Simulation summary

We ran r2SCAN on Sr substituting for Ba (12-fold site) in Ba4As in R-3m (1 in 28) and found that its lattice constant a is 9.282 Å, its lattice constant c is 11.35 Å, its mean distance from the doped site to its 12 nearest neighbours is 4.599 Å and its change in volume per atom is -0.215 %.

We ran r²SCAN+D3(BJ) on HfH2S2 in C2/m and found that its lattice constant a is 6.271 Å, its lattice constant b is 3.626 Å, its lattice constant c is 8.324 Å, its density is 4.293 g/cm³, its mean distance to the nearest neighbour is 1.819 Å and its mean distance from Hf to its 6 nearest neighbours is 2.535 Å.